BiSbTe3 in P2/m, at 0.5 GPa by PET-OMAD-S+D3(BJ) (machine-learned potential) -> lowest optical phonon frequency at Γ (imaginary shown as negative) 41.80 cm⁻¹
RuWV$_4$ in Cmmm, -2% (001) biaxial strain by GGA-PBEsol -> lowest optical phonon frequency at Γ (imaginary shown as negative) 184.1 cm⁻¹
ZrTiS$_2$Se$_2$ in P$\bar{3}$m1, at a pressure of 6 GPa by r2SCAN+D3(BJ) -> lowest optical phonon frequency at Γ (imaginary shown as negative) 50.12 cm⁻¹
Sn$_4$CuPd$_2$ in R$\bar{3}$m, -1.6% (10$\bar{1}$0) biaxial strain by MACE-MPA-0 (machine-learned potential) -> lowest optical phonon frequency at Γ (imaginary shown as negative) 46.48 cm⁻¹